DFT results

SrZnBiH (P63mc) by DFT-r2SCAN → volume 23 Å³/atom
monoclinic Cs2SrCaBr6 (C2/m) by optB86b-vdW → magnetic moment 0.0 μB/atom
monoclinic GaSiBr3 (P21/m) by r2SCAN+rVV10 → volume 30 Å³/atom
trigonal barium magnesium niobate (P-3m1) by DFT-r2SCAN → density 6.18 g/cm³, energy above competing phases -58 meV/atom, cohesive energy 6.30 eV/atom [expt.: density = 6.211 g/cm³ (hexagonal perovskite, ceramic, X-ray density)]
tetragonal KMgIr4ZnAs2 (P4/mmm), treated as non-magnetic by DFT-r2SCAN → density 10.56 g/cm³, cohesive energy 4.59 eV/atom, states at Fermi level 0.41 per eV per atom
tetragonal KGd4N4F (I4/m) by DFT-r2SCAN → density 7.63 g/cm³, energy above competing phases 169 meV/atom, cohesive energy 5.54 eV/atom
CrMnP (P-62m) by DFT-r2SCAN → largest atomic moment 3.62 μB, magnetisation 0.43 T, size of the spin polarisation at Fermi level 29 %, lead of parallel spins over the best other order -15 meV per magnetic atom
FeOsO4 (I41md) by r2SCAN+U → density 8.05 g/cm³
cubic ZrPdAgIn (F-43m) by DFT-r2SCAN → shear modulus 32 GPa, Young's modulus 88 GPa
orthorhombic SrGeN2 (Cmce) by DFT-r2SCAN → volume 15 Å³/atom
rhombohedral Fe2Co2Ni (R-3m) by DFT-r2SCAN → density 8.45 g/cm³, energy above competing phases 103 meV/atom, cohesive energy 4.77 eV/atom, states at Fermi level 0.80 per eV per atom
tetragonal Th3O4S2 (I4/mmm) by DFT-HSE06 → calculated least direct gap 2.52 eV